Calculated properties

When Mg2Zn2S3Se [Amm2] (+2% biaxial strain in the (100) plane) is calculated with PBE, the theoretical band gap is 1.9 eV.
When InB7N4P4 [Pmm2] is calculated with PBE+D3(BJ), the energy of formation is -0.3 eV per atom.
We ran MACE-MPA-0 (machine-learned potential) on PtGe3Se2Te2 [C2/m] and found that its energy of formation is -0.1 eV per atom.
We ran r2SCAN on NaZn4As3 [P4/mmm] and found that its theoretical smallest direct gap is 0.453 eV.
We ran PBE on cubic perovskite BaTiO3 (remark: doubtful) and found that its hole mass (harmonic mean over directions) is 1.146 m_e.
When cementite-type Ni3C (+3.6% uniaxial deformation along [001]) is calculated with r2SCAN, the density of states within about 0.4 eV of the Fermi level is 0.665 states/eV per atom, the energy relative to the unstrained cell is 7.800 meV/atom and the uniaxial stress, positive in tension is 7.748 GPa.
When CsCl-type CuZr is calculated with PBE, the density of states within about 0.2 eV of the Fermi level is 1.417 states/eV per atom, the mean Fermi velocity is 2.917 10⁵ m/s and the largest spin moment on one atom is 0.000 μB.
When NaLaTiO4 [I4mm] is calculated with SevenNet-l3i5 (machine-learned potential) (remark: without LO-TO splitting), the top optical phonon is 666 cm⁻¹.
When Cr3FeO6 [R3] (biaxial ε_∥ = -1%, (0001) plane) is calculated with MACE-MPA-0 (machine-learned potential), the energy relative to the unstrained cell is 1.366 meV/atom and the mean in-plane stress, positive in tension is -2.313 GPa.
We ran WC on a 2D sheet of TiTe2 and found that its work function is 4.9 eV.
When WMoSe2Te2 [P-6m2] is calculated with LDA, the theoretical smallest direct gap is 0.792 eV.
When CdHg3S2Se2 [P3m1] (under an applied pressure of 8 GPa) is calculated with HSE06, the theoretical smallest direct gap is 0.453 eV.
When perovskite CsCaCl3 ((110) biaxial strain, ε_∥ = +3%, ε_⊥ = 0) is calculated with HSEsol, the theoretical band gap is 6.3 eV.
We ran r2SCAN on a 2D sheet of Co2Cl3Br3 and found that its theoretical band gap is 1.7 eV.
We ran GW (G0W0@PBE) on zinc-blende BP (-1.5% strain along the [111] axis, no transverse cell relaxation) and found that its theoretical band gap is 1.8 eV. Measurements on unstrained BP (zinc blende, F-43m) find a band gap of 2.0 eV.
We ran PBEsol on Na4HgP2 [R-3m] and found that its mean electron mass is 0.22 electron masses.
We ran MACE-MPA-0 (machine-learned potential) on K2NaMnF6 [I4/mmm] (+1.2% biaxial strain in the (001) plane) and found that its volume is 16 Å³ per atom.
When PSe [P-3m1] (+2.25% strain along the [11-20] axis, no transverse cell relaxation) is calculated with PET-OMat-S+D3(BJ) (machine-learned potential), the energy relative to the unstrained cell is 2.533 meV/atom and the uniaxial stress, positive in tension is 1.792 GPa.
We ran rev-vdW-DF2 on BN [P-6m2] (+1.5% uniaxial deformation along [11-20]) and found that its lattice constant a is 2.514 Å, its lattice constant c is 6.478 Å, its density is 2.304 g/cm³, its mean distance to the nearest neighbour is 1.450 Å, its shortest distance from B to its first shell of neighbours is 1.450 Å and its longest distance from B to its first shell of neighbours is 1.462 Å. Experiment gives unstrained BN (zincblende, F-43m) a density of 3.49 g/cm³ (ceramic, sintered compact). Experiment gives unstrained BN (α, hexagonal, P-6m2) a = 2.504, c = 6.661 Å.
We ran PBE+D3(BJ) on In2SbI [P63mc] (biaxial ε_∥ = -1%, (0001) plane) and found that its volume is 40 Å³ per atom.
When Ga3YN4 [P-43m] (in the unit cell of Ga3InN4) is calculated with r2SCAN, the theoretical band gap is 2.0 eV.
We ran PBE on Tb10Ru3Fe3Ga4 [R3] and found that its lattice constant a is 13.47 Å and its lattice constant c is 8.241 Å.
When ZrVSe4 [Pc] (biaxial ε_∥ = -3.6%, (001) plane) is calculated with HSE06, the largest spin moment on one atom is 1.592 μB.
When Cd2SSe [P3m1] is calculated with PBE+D3(BJ), the volume is 27 Å³ per atom.
We ran PBE on Co2PtSi6 [I4/mmm] and found that its energy of formation is -0.5 eV per atom.
We ran r2SCAN on PbSrSn2O6 [P-6m2] and found that its theoretical band gap is 3.1 eV.
When NbP [P-6m2] is calculated with PET-MAD-S 1.6 (machine-learned potential), the energy of formation is -1.1 eV per atom.
We ran PBEsol on KCrO2 [C2/m] (biaxial ε_∥ = -2%, (100) plane) and found that its lattice constant a is 5.268 Å, its lattice constant b is 2.989 Å, its lattice constant c is 6.030 Å, its density is 4.474 g/cm³, its mean distance to the nearest neighbour is 2.141 Å and its shortest distance from O to its first shell of neighbours is 2.006 Å.
We ran PET-OMat-S (machine-learned potential) on Hg2SSe [P3m1] and found that its volume is 29 Å³ per atom.
When Li2NbBiO6 [R3] (-1% uniaxial deformation along [0001]) is calculated with HSE06@PBE, the theoretical smallest direct gap is 3.116 eV.
When GeSi2O6 [C2] (biaxial ε_∥ = +1%, (001) plane) is calculated with rigid-ion Morse (force field), the volume is 14 Å³ per atom.
When TiMo [Cmmm] is calculated with EAM (force field) (remark: doubtful: it relaxed to a cell whose proportions differ from the given one's by over 8%), the bulk modulus is 167 GPa.